First-principles data

At the AM05 level, YScAl2O6 [R32] (remark: doubtful: the cell and its end members may not have kept one structure) shows an energy of mixing from YAlO3 and ScAlO3 in the R-3c structure of 14.15 meV/atom.